ωB97M-V/SMD//B3LYP-D4 with no outer waters predicts that [Rh(C₂H₃O₂)(H₂O)₅]²⁺(aq) (octahedral, singlet, ligand bound by 1 carboxyl O; ligand, in any protonation state: acetate) has an IAO net charge q(Rh) of 1.41 e, a net IAO charge of the acetate ligand of -0.49 e, a ⟨q_IAO⟩ of the H₂O ligands of 0.22 e and a highest IAO charge on any H atom of 0.453 e.